Calculated properties

Task: estimate the DFT-PBEsol result for monoclinic IrNi3Ge2Si2 in Pm, #6.
Answer: formation energy -0.50 eV per atom